DFT results

cubic LaCrO3 was studied in r²SCAN+U, where its elastic constant (C11) equals 409 GPa, its elastic constant (C12) equals 99.1 GPa and its elastic constant (C44) equals 102 GPa.